{"compound": "Mo3Si", "space_group": "Pm-3n", "system": "gold diffusion via vacancies, Mo-substitutional, in a pair with V_Mo, rich limits at Δμi = 0 or zero vacancy formation energy, whichever is reached first, without other compounds", "method": "optB86b-vdW on r²SCAN geometries", "remark": "the same calculation in r2SCAN missed its lab check; an upper bound; diffusion in real samples may be far faster", "diffusion activation energy at the equilibrium vacancy concentration under Mo-rich conditions [eV]": 3.62, "diffusion activation energy at the equilibrium vacancy concentration under Si-rich conditions [eV]": 3.21}
{"compound": "Ni2Si", "space_group": "Pnma", "system": "Cu migration by the vacancy mechanism, on Ni's site, paired with a vacancy of Ni, axes b < a < c, rich limits set by the pure elements or spontaneous vacancies, ignoring other compounds", "method": "RPBE on r²SCAN geometries", "remark": "the same calculation in r2SCAN missed its lab check; diffusion in real samples may be far faster", "diffusion activation energy at the equilibrium vacancy concentration under Ni-rich conditions [eV]": 2.11, "diffusion activation energy at the equilibrium vacancy concentration under Si-rich conditions [eV]": 1.34}
{"compound": "NNb", "space_group": "P-6m2", "system": "gold diffusion via vacancies, N-substitutional, in a pair with V_N, rich limits at Δμi = 0 or zero vacancy formation energy, whichever is reached first, without other compounds", "method": "r²SCAN", "remark": "this method missed its lab check; diffusion in real samples may be far faster", "diffusion activation energy at the equilibrium vacancy concentration under Nb-rich conditions [eV]": 4.67, "diffusion activation energy at the equilibrium vacancy concentration under N-rich conditions [eV]": 7.33}
{"compound": "MoN", "space_group": "Pnma", "system": "Rh migration by the vacancy mechanism, on Mo's site, paired with a vacancy of Mo, axes b < c < a, rich limits set by the pure elements or spontaneous vacancies, ignoring other compounds", "method": "r²SCAN", "remark": "this method missed its lab check; the perfect host can distort, which makes this less sure; diffusion in real samples may be far faster", "diffusion activation energy at the equilibrium vacancy concentration under Mo-rich conditions [eV]": 3.19, "diffusion activation energy at the equilibrium vacancy concentration under N-rich conditions [eV]": 2.16}
{"compound": "NiAl", "space_group": "Pm-3m", "system": "Y migration by the vacancy mechanism, on Al's site, paired with a vacancy of Al, rich limits set by the pure elements or spontaneous vacancies, ignoring other compounds", "method": "optB86b-vdW on r²SCAN geometries", "remark": "the same calculation in r2SCAN missed its lab check; diffusion in real samples may be far faster", "diffusion activation energy at the equilibrium vacancy concentration under Ni-rich conditions [eV]": 2.21, "diffusion activation energy at the equilibrium vacancy concentration under Al-rich conditions [eV]": 3.27}
{"compound": "TaN", "space_group": "P-6m2", "system": "Ir migration by the vacancy mechanism, on N's site, paired with a vacancy of N, rich limits set by the pure elements or spontaneous vacancies, ignoring other compounds", "method": "PBEsol on r²SCAN geometries", "remark": "the same calculation in r2SCAN missed its lab check; diffusion in real samples may be far faster", "diffusion activation energy at the equilibrium vacancy concentration under Ta-rich conditions [eV]": 4.79, "diffusion activation energy at the equilibrium vacancy concentration under N-rich conditions [eV]": 7.46}
{"compound": "AlCTi2", "space_group": "P6_3/mmc", "system": "palladium diffusion via vacancies, occupying the Al lattice site, associated with a missing Al atom", "method": "optB86b-vdW on r²SCAN geometries", "remark": "the same calculation in r2SCAN missed its lab check; diffusion in real samples may be far faster", "Q with thermal equilibrium vacancies (relative to bulk Al) [eV]": 3.70}
{"compound": "Zr", "space_group": "P6_3/mmc", "system": "lithium diffusion via vacancies, occupying the Zr lattice site, associated with a missing Zr atom", "method": "r²SCAN", "remark": "this method missed its lab check on differences between solutes", "activation energy for diffusion including vacancy formation, thermal equilibrium vacancies [eV]": 2.83, "activation energy for diffusion with a frozen-in vacancy concentration [eV]": 0.53}
{"compound": "Al2Au", "space_group": "Fm-3m", "system": "sodium diffusion via vacancies, Al-substitutional, in a pair with V_Al, rich limits at Δμi = 0 or zero vacancy formation energy, whichever is reached first, without other compounds", "method": "RPBE on r²SCAN geometries", "remark": "the same calculation in r2SCAN missed its lab check; diffusion in real samples may be far faster", "diffusion activation energy at the equilibrium vacancy concentration under Au-rich conditions [eV]": 1.48, "diffusion activation energy at the equilibrium vacancy concentration under Al-rich conditions [eV]": 2.11}
{"compound": "Os", "space_group": "P63/mmc", "system": "Pt migration by the vacancy mechanism, on Os's site, paired with a vacancy of Os", "method": "PBEsol on r²SCAN geometries", "remark": "the same calculation in r2SCAN missed its lab check on differences between solutes", "activation energy for diffusion including vacancy formation, thermal equilibrium vacancies [eV]": 6.36, "activation energy for diffusion with a frozen-in vacancy concentration [eV]": 2.88}
{"compound": "NbC", "space_group": "Fm-3m", "system": "Sn migration by the vacancy mechanism, on C's site, paired with a vacancy of C, rich limits set by the pure elements or spontaneous vacancies, ignoring other compounds", "method": "optB86b-vdW on r²SCAN geometries", "remark": "the same calculation in r2SCAN missed its lab check; diffusion in real samples may be far faster", "diffusion activation energy at the equilibrium vacancy concentration under Nb-rich conditions [eV]": 2.88, "diffusion activation energy at the equilibrium vacancy concentration under C-rich conditions [eV]": 3.00}
{"compound": "CHf", "space_group": "Fm-3m", "system": "tin diffusion via vacancies, Hf-substitutional, in a pair with V_Hf, rich limits at Δμi = 0 or zero vacancy formation energy, whichever is reached first, without other compounds", "method": "PBEsol on r²SCAN geometries", "remark": "the same calculation in r2SCAN missed its lab check; a lower resting form isn't counted; a lower path may be missing; diffusion in real samples may be far faster", "diffusion activation energy at the equilibrium vacancy concentration under Hf-rich conditions [eV]": 12.40, "diffusion activation energy at the equilibrium vacancy concentration under C-rich conditions [eV]": 11.18}